Simulation summary

1. Te adatom on free-standing monolayer 2H-MoS2: hybrid DFT (HSE06) (remark: such sites, shapes and spins missed their lab check) net spin moment (charge +1) 1 μB, distance from the Te atom to its nearest neighbour, S (charge +1) 2.38 Å, height of the Te atom above the sheet's outer atomic plane (charge +1) 2.33 Å, Bader charge of the Te atom (charge +1) 0.48 e, net spin moment (charge 0) 0.0 μB, distance from the Te atom to its nearest neighbour, S (charge 0) 2.33 Å
2. H interstitial close to the Si(111)/Si3N4 interface, 3.3 Å into the amorphous Si3N4 from interface 1, bonded to 1 N at charge +1, bonded to 1 Si at charge -1: hybrid DFT (HSE06) (remark: one site in one model) net spin moment (charge state -1) 0.00 μB, length of the H atom's shortest bond, to Si (charge state -1) 1.471 Å, intrinsic atomic orbital (IAO) charge of the H atom (charge state -1) -0.21 e
3. interstitial O near the a-HfO2/a-InGaZn4O7 interface, 1.2 Å into the amorphous HfO2 from interface 1, bonded to 2 O at charge +2, bonded to 2 Hf + 1 Zn at charge -2: hybrid DFT (HSE06) (remark: one site in one model; the defect moves or rebonds away from this site) net spin moment (charge state 0) 0.00 μB, length of the O atom's shortest bond, to Zn (charge state 0) 1.971 Å, intrinsic atomic orbital (IAO) charge of the O atom (charge state 0) -0.90 e
4. O vacancy close to the Si(001)/HfO2 interface, 3.8 Å into the amorphous HfO2 from interface 1, the upper (001) face of Si against HfO2, at a site bonded to 4 Hf: hybrid DFT (HSE06) (remark: one site in one model) net spin moment (charge state +1) 1 μB, shortest distance across the vacancy, Hf-Hf (charge state +1) 3.44 Å, largest Hirshfeld spin of one atom, on Hf (charge state +1) 0.22 μB
5. SiO2/Si(110), Si dangling bond (backed by three Si, a centre of the Pb family) near the interface, 0.9 Å into the Si from interface 2: hybrid DFT (HSE06) (remark: one site in one model) net spin moment (charge state +1) 0.00 μB, length of the Si atom's shortest bond, to Si (charge state +1) 2.286 Å, intrinsic atomic orbital (IAO) charge of the Si atom (charge state +1) 0.14 e
6. an O vacancy near the interface of monoclinic HfO2(001) on amorphous SiO2, 2.0 Å into the amorphous SiO2 from interface 1, at a site bonded to 2 Si: hybrid DFT (HSE06) (remark: one site in one model) net spin moment (charge state 0) 0.00 μB, shortest distance across the vacancy, Si-Si (charge state 0) 2.36 Å
7. interstitial H near the interfaces of SiO2 on 4H-SiC(0001) and (000-1), 7.0 Å into the 4H-SiC from interface 2, the C face, (000-1), of 4H-SiC against SiO2, bonded to 1 C + 1 Si at charge +1, bonded to 4 Si at charge -1: hybrid DFT (HSE06) (remark: one site in one model) net spin moment (charge state 0) 1 μB, intrinsic atomic orbital (IAO) charge of the H atom (charge state 0) -0.01 e, largest Hirshfeld spin of one atom, on H (charge state 0) 0.23 μB
8. Sc adatom on free-standing monolayer 2H-WSe2: hybrid DFT (HSE06) (remark: the same atoms are lower as another defect; such sites, shapes and spins missed their lab check) net spin moment (charge -1) 0.0 μB, distance from the Sc atom to its nearest neighbour, Se (charge -1) 2.39 Å, height of the Sc atom above the sheet's outer atomic plane (charge -1) 1.24 Å, Bader charge of the Sc atom (charge -1) 1.43 e
9. an O vacancy with Mg in place of Hf beside it near the interface of amorphous HfO2 on amorphous InGaZnO4, 0.0 Å into the amorphous HfO2 from interface 1: hybrid DFT (HSE06) (remark: one site in one model) net spin moment (charge state -1) 1 μB, largest Hirshfeld spin of one atom, on In (charge state -1) 0.41 μB
10. Si dangling bond (backed by two O and one Ge) with added F near the interface of SiO2 on Ge(001), 1.1 Å into the amorphous SiO2 from interface 2: hybrid DFT (HSE06) (remark: one site in one model) net spin moment (charge state 0) 0.00 μB, length of the F atom's shortest bond, to Si (charge state 0) 1.583 Å, intrinsic atomic orbital (IAO) charge of the F atom (charge state 0) -0.53 e
11. interstitial O near the interface of amorphous HfO2 on amorphous In3GaZn2O8, 1.8 Å into the amorphous In3GaZn2O8 from interface 1, bonded to 1 Hf + 1 O at charge +2, bonded to 1 Hf + 2 Zn at charge -2: hybrid DFT (HSE06) (remark: one site in one model; its depth differs with its charge) net spin moment (charge state +1) 1 μB, length of the O atom's shortest bond, to O (charge state +1) 1.3 Å, intrinsic atomic orbital (IAO) charge of the O atom (charge state +1) -0.20 e, largest Hirshfeld spin of one atom, on O (charge state +1) 0.52 μB
12. defect complex of an oxygen vacancy and an added nitrogen atom near the a-Al2O3/a-InGaZn4O7 heterointerface, 2.2 Å into the amorphous InGaZn4O7 from interface 1: hybrid DFT (HSE06) (remark: one site in one model) net spin moment (charge state 0) 1 μB, length of the N atom's shortest bond, to Zn (charge state 0) 1.931 Å, intrinsic atomic orbital (IAO) charge of the N atom (charge state 0) -1.39 e, largest Hirshfeld spin of one atom, on N (charge state 0) 0.69 μB
13. Si vacancy near the interface of coherently strained Si0.75Ge0.25 on a Si(001) substrate, 4.8 Å into the Si from interface 1, at a site bonded to 4 Si: hybrid DFT (HSE06) (remark: one site in one model) net spin moment (charge state 0) 0.00 μB, shortest distance across the vacancy, Si-Si (charge state 0) 2.95 Å
14. O vacancy in the vicinity of the a-InGaZnO4/a-SiO2 interface, 3.0 Å into the amorphous SiO2 from interface 2, at a site bonded to 2 Si: hybrid DFT (HSE06) (remark: one site in one model) net spin moment (charge state +2) 0.00 μB, shortest distance across the vacancy, Si-Si (charge state +2) 5.30 Å
15. P_In near the HfO2/In-terminated InP(001) interface, 3.6 Å into the InP from interface 1, the upper cation-terminated (001) face of InP against HfO2, at a site bonded to 4 P: hybrid DFT (HSE06) (remark: one site in one model; its depth differs with its charge) net spin moment (charge state +1) 1 μB, length of the P atom's shortest bond, to O (charge state +1) 1.626 Å, intrinsic atomic orbital (IAO) charge of the P atom (charge state +1) 0.59 e, largest Hirshfeld spin of one atom, on In (charge state +1) 0.23 μB
16. single H atom on freestanding graphene with one N-substituted nanopore (six-carbon ring removed, all 6 rim C atoms replaced), where it lands: HSE06-D3(BJ) on r²SCAN+rVV10 geometries (remark: the spin state depends on the k-mesh) net spin moment 1 μB
17. Ge on Se's site in free-standing monolayer 1T-PtSe2: hybrid DFT (HSE06) (remark: such sites, shapes and spins missed their lab check) net spin moment (charge -1) 1 μB, distance from the Ge atom to its nearest neighbour, Pt (charge -1) 2.45 Å, Bader charge of the Ge atom (charge -1) 0.76 e, net spin moment (charge -2) 0.0 μB, distance from the Ge atom to its nearest neighbour, Pt (charge -2) 2.53 Å, Bader charge of the Ge atom (charge -2) 0.66 e
18. Ta_Mo-V_Te defect pair in a free-standing 2H-MoTe2 monolayer: hybrid DFT (HSE06) (remark: may be a broken-symmetry spin state; such sites, shapes and spins missed their lab check) net spin moment (charge -2) 1 μB
19. an O vacancy with 2 N in place of 2 O beside it near the interface of amorphous Al2O3 on amorphous InGaZnO4, 5.1 Å into the amorphous Al2O3 from interface 1: hybrid DFT (HSE06) (remark: one site in one model) net spin moment (charge state +4) 2 μB, largest Hirshfeld spin of one atom, on N (charge state +4) 1.09 μB
20. V_O plus 2 N replacing 2 neighboring O, near the a-HfO2/a-In2O3 heterointerface, 0.0 Å into the amorphous HfO2 from interface 1: hybrid DFT (HSE06) (remark: one site in one model; the defect moves or rebonds away from this site) net spin moment (charge state 0) 0.00 μB
21. W adatom on free-standing monolayer WSi2N4: hybrid DFT (HSE06) (remark: such sites, shapes and spins missed their lab check) net spin moment (charge +1) 5 μB, net spin moment (charge 0) 6 μB, net spin moment (charge -1) 5 μB
22. O vacancy close to the o-Hf0.5Zr0.5O2(100)/a-SiO2 heterointerface, 0.6 Å into the amorphous SiO2 from interface 1, at a site bonded to 1 Hf + 1 Si: hybrid DFT (HSE06) (remark: one site in one model) net spin moment (charge state 0) 0.00 μB, shortest distance across the vacancy, Si-Hf (charge state 0) 4.76 Å
23. threefold-coordinated N with a dangling bond (bonded to two Si and one Ga) near Si3N4/GaN interfaces on polar GaN faces, 1.1 Å into the amorphous Si3N4 from interface 1, the Ga face, (0001), of GaN against Si3N4: hybrid DFT (HSE06) (remark: one site in one model) net spin moment (charge state -1) 0.00 μB, length of the N atom's shortest bond, to Si (charge state -1) 1.729 Å, intrinsic atomic orbital (IAO) charge of the N atom (charge state -1) -1.08 e
24. Ga dangling bond with two As and one O back-bond near the Al2O3/Ga-terminated GaAs(001) interface, 0.7 Å into the GaAs from interface 1, the upper cation-terminated (001) face of GaAs against Al2O3: hybrid DFT (HSE06) (remark: one site in one model) net spin moment (charge state +1) 0.00 μB, length of the Ga atom's shortest bond, to O (charge state +1) 1.853 Å, intrinsic atomic orbital (IAO) charge of the Ga atom (charge state +1) 0.59 e
25. N vacancy close to the Si(001)/Si2N2O interface, 1.7 Å into the amorphous Si2N2O from interface 2, at a site bonded to 3 Si: hybrid DFT (HSE06) (remark: one site in one model) net spin moment (charge state 0) 1 μB, shortest distance across the vacancy, Si-Si (charge state 0) 2.38 Å, largest Hirshfeld spin of one atom, on Si (charge state 0) 0.55 μB
26. H interstitial near where Al2SiO5 meets the (0001) face of GaN, 5.1 Å into the GaN from interface 2, the N face, (000-1), of GaN against Al2SiO5, bonded to 1 Ga + 1 N at charge +1, bonded to 3 Ga at charge -1: hybrid DFT (HSE06) (remark: one site in one model) net spin moment (charge state 0) 1 μB, intrinsic atomic orbital (IAO) charge of the H atom (charge state 0) 0.05 e, largest Hirshfeld spin of one atom, on H (charge state 0) 0.35 μB
27. near-interface V_O in a SiO2/Si3N4 stack, 0.4 Å into the amorphous SiO2 from interface 1, at a site bonded to 2 Si: hybrid DFT (HSE06) (remark: one site in one model) net spin moment (charge state 0) 0.00 μB, shortest distance across the vacancy, Si-Si (charge state 0) 2.38 Å
28. N_O-H complex near the amorphous Al2O3/bixbyite In2O3(001) interface, 2.5 Å into the bixbyite In2O3 from interface 1: hybrid DFT (HSE06) (remark: one site in one model; the passivant doesn't stay bonded at the defect) net spin moment (charge state +3) 1 μB, largest Hirshfeld spin of one atom, on N (charge state +3) 0.60 μB
29. Ag on Sn's site in free-standing monolayer SnO: hybrid DFT (HSE06) (remark: such sites, shapes and spins missed their lab check) net spin moment (charge 0) 1 μB, distance from the Ag atom to its nearest neighbour, O (charge 0) 2.37 Å, Bader charge of the Ag atom (charge 0) 0.59 e, net spin moment (charge -1) 0.0 μB, distance from the Ag atom to its nearest neighbour, O (charge -1) 2.36 Å, Bader charge of the Ag atom (charge -1) 0.63 e
30. H interstitial close to the Si(001)/Si4O5N2 interface, 2.4 Å into the Si from interface 1, bonded to 2 Si at charge +1, bonded to 1 Si at charge -1: hybrid DFT (HSE06) (remark: one site in one model; its depth differs with its charge) net spin moment (charge state +1) 0.00 μB, length of the H atom's shortest bond, to Si (charge state +1) 1.576 Å, intrinsic atomic orbital (IAO) charge of the H atom (charge state +1) -0.14 e
31. N substituting for Se in free-standing monolayer InSe: hybrid DFT (HSE06) (remark: such sites, shapes and spins missed their lab check) net spin moment (charge +1) 0.0 μB, distance from the N atom to its nearest neighbour, In (charge +1) 2.00 Å, Bader charge of the N atom (charge +1) -1.47 e, net spin moment (charge 0) 1 μB, distance from the N atom to its nearest neighbour, In (charge 0) 2.17 Å, Bader charge of the N atom (charge 0) -1.17 e
32. a vacancy of Se beside a vacancy of Se across the layer in free-standing monolayer SnSe (puckered): hybrid DFT (HSE06) (remark: such sites, shapes and spins missed their lab check) net spin moment (charge +2) 0.0 μB, net spin moment (charge +1) 1 μB, net spin moment (charge 0) 0.0 μB, net spin moment (charge -1) 1 μB, net spin moment (charge -2) 0.0 μB